1. cubic V₆PtZn [No. 200]: MACE-MPA-0 (machine-learned potential) formation energy -0.20 eV per atom
2. tetragonal MgSc₃Ir₂ [No. 123]: AM05 formation energy -0.68 eV per atom
3. hexagonal Hf₄GaSnN₂ [No. 187]: HSE06 (remark: doubtful: it includes the strain energy of another functional's geometry) formation energy -1.11 eV per atom
4. orthorhombic BAl₃N₃P [No. 38]: PET-OMat-S (machine-learned potential) formation energy -0.95 eV per atom
5. hexagonal SrPt₂Zn₃ [No. 191]: PBEsol formation energy -0.59 eV per atom
6. monoclinic MgHgS₂ [No. 12]: SG4 formation energy -0.70 eV per atom
7. rhombohedral Zn₂Al₃InO₈ [No. 166]: r2SCAN+D4 formation energy -2.61 eV per atom
8. Ge5Se6 [C2/m]: PBEsol formation energy -0.22 eV per atom
9. Ir2CoAl3 [P-3m1]: SevenNet-l3i5 (machine-learned potential) formation energy -0.87 eV per atom
10. monoclinic Zr₃Ir₆FeCo₂ [No. 12]: HSE06 (remark: not the ground state; doubtful: the cell isn't fully relaxed) formation energy -0.73 eV per atom
11. ZnTiF6 [C2/m]: r2SCAN formation energy -3.28 eV per atom
12. orthorhombic Ti₃Mn₃IrRh₂Sn₃ [No. 44]: r2SCAN+rVV10 formation energy -0.45 eV per atom
13. SnZn3Se2Te2 [Amm2]: HSE06 (remark: doubtful: it includes the strain energy of another functional's geometry) formation energy -0.54 eV per atom
14. trigonal Ca₃SrTaNbO₉ [No. 156]: N12 (remark: doubtful: it includes the strain energy of another functional's geometry) formation energy -2.78 eV per atom
15. monoclinic ScSbSe₃ [No. 11]: r2SCAN+D3(BJ) formation energy -1.12 eV per atom
16. rhombohedral Zn₆S₅Se [No. 160]: PBEsol formation energy -0.80 eV per atom
17. trigonal Cr₂MoVN₄ [No. 156]: PBEsol formation energy -0.80 eV per atom
18. rhombohedral BaPdCuGa [No. 160]: LDA (remark: doubtful: it includes the strain energy of another functional's geometry) formation energy -0.43 eV per atom
19. tetragonal Sc₃RuAg₂ [No. 123]: PBEsol formation energy -0.43 eV per atom
20. monoclinic TaSi₄C₃Ge₂ [No. 8]: r2SCAN formation energy 0.25 eV per atom
21. NaLi2AgSr2S4 [Cm]: PBEsol formation energy -1.44 eV per atom
22. tetragonal Ru₃GeSi₂ [No. 123]: r2SCAN formation energy -0.50 eV per atom
23. tetragonal Ba₂ScO₃F [No. 129]: r2SCAN+D3(BJ) formation energy -3.61 eV per atom
24. WNi3Zn2 [P4/mmm]: r2SCAN formation energy -0.15 eV per atom